r2SCAN+rVV10 predicts that delafossite KCeS2 has a hull distance of 0.0 meV atom⁻¹, a cohesive energy Ec of 5.00 eV atom⁻¹ and a D_calc of 3.62 g cm⁻³.

DFT (r2SCAN) predicts that tetragonal Ca2TiO4 [I4/mmm] has a first-neighbor distance r(Ti–O) of 1.91 Å and a first-neighbor distance r(Ca–O) of 2.24 Å.

r2SCAN+rVV10 predicts that monoclinic Ge2SbSe3 [P2_1/m] (evaluated at temperature T = 300 K) has a wavenumber below which modes carry 50% of the heat in a polycrystal with 100 nm grains of 47 cm⁻¹ and a wavenumber below which modes carry 90% of the heat in a polycrystal with 100 nm grains of 100 cm⁻¹.

r2SCAN+rVV10 gives rhombohedral K3CuS2 [R-3c] (evaluated at temperature T = 300 K) a wavenumber below which modes carry 50% of the heat in a polycrystal with 100 nm grains of 44 cm⁻¹ and a wavenumber below which modes carry 90% of the heat in a polycrystal with 100 nm grains of 105 cm⁻¹.

hybrid DFT (HSE06) predicts that TlC3H2S [P-1] has an electronic part of the relative permittivity (εel) of 5.26, a refractive index of 2.29, a birefringence of 0.271, a sub-gap reflectivity R of 0.154 and an electronic part of the polarisability (αel) of 14.6 Å³ per formula unit.

DFT (r2SCAN) gives Na3GaS3 [P21/c] (at 300 K) a size of cubic forces relative to harmonic forces in per cent for classical thermal motion of 22, a percentage contribution of four-phonon processes to the scattering of heat-carrying phonons of 24 and a percentage of lattice thermal conductivity from wave-like tunnelling of 46.

r2SCAN+U gives monoclinic ZnNiAlO4 [C2/c] an rms vibrational amplitude of Al in the a direction at 298 K of 0.060 Å, an rms displacement u_rms of Al along [010] at T = 298 K of 0.060 Å, an rms displacement of Al along c at 298 K of 0.058 Å, an rms vibrational amplitude of O in the a direction at 298 K of 0.065 Å, an rms displacement u_rms of O along [010] at T = 298 K of 0.065 Å and an rms displacement of O along c at 298 K of 0.065 Å.

DFT (r2SCAN) gives tetragonal NbMo7 [P4/mmm] a plasma frequency ωp of 6.7 eV, a Fermi-surface rms of the electron group velocity of 0.80 ×10⁶ m/s, a total DOS at the Fermi level (both spins) of 0.43 per eV per atom, an electron–phonon coupling constant λ of 0.27, a transport electron-phonon coupling constant of 0.29 and an energy below which phonons contribute 50% of the transport coupling constant λtr of 25 meV.

r2SCAN and r2SCAN+rVV10 predicts that orthorhombic BiSeI [Pnma] has a largest ωLO among the polar modes of 194 cm⁻¹.

DFT (r2SCAN) predicts that monoclinic Ca2Ta2O7 [C2/m] has an enthalpy of formation of -3.27 eV atom⁻¹.

r2SCAN+rVV10 gives tetragonal BaLa2S4 [I-42d] (evaluated at temperature T = 600 K) a wavenumber below which modes carry 50% of the heat in a polycrystal with 100 nm grains of 45 cm⁻¹ and a wavenumber below which modes carry 90% of the heat in a polycrystal with 100 nm grains of 113 cm⁻¹.

DFT (r2SCAN) gives tetragonal CuHg2BSe4 [I-4] a computed E_gap of 0.00 eV.

hybrid DFT (HSE06) predicts that monoclinic BaLaAgO3 [P2_1/m] has an electronic part of the relative permittivity (εel) of 3.87, a refractive index of 1.97, a birefringence of 0.038, a sub-gap reflectivity R of 0.106 and an electronic part of the polarisability (αel) of 14.3 Å³ per formula unit.

r2SCAN+U predicts that CrVO3 [R-3] (at 300 K) has a wavenumber below which modes carry 50% of the heat in a polycrystal with 100 nm grains of 164 cm⁻¹ and a wavenumber below which modes carry 90% of the heat in a polycrystal with 100 nm grains of 304 cm⁻¹.

HSE06 with spin–orbit coupling gives electrons in Y4C7 [P21/c] a Seebeck coefficient at 900 K and a carrier concentration of 1e+18 cm⁻³ of -687 uV/K, a Seebeck coefficient at 900 K and a carrier concentration of 1e+19 cm⁻³ of -517 uV/K, a Seebeck coefficient at 900 K and a carrier concentration of 1e+20 cm⁻³ of -320 uV/K and a Seebeck coefficient at 900 K and a carrier concentration of 1e+21 cm⁻³ of -134 uV/K.

r2SCAN and r2SCAN+rVV10 predicts that monoclinic SrCl2·2H2O [C2/c] has a total (electronic + ionic) dielectric constant of 6.7.